Computed values

| Crystal | Symmetry | System | Functional | Remark | Ge impurity formation energy in the Ni-rich limit, referenced to bulk Ge [eV] | Ge impurity formation energy in the Si-rich limit, referenced to bulk Ge [eV] |
|---|---|---|---|---|---|---|
| Ni3Si (trinickel silicide) | Pm-3m, cubic | Ge atom occupying a Ni lattice site, chemical potentials bounded by the elemental phases or spontaneous vacancy formation, competing compounds not considered | RPBE on r²SCAN geometries | not checked against measurements | 0.67 | 0.11 |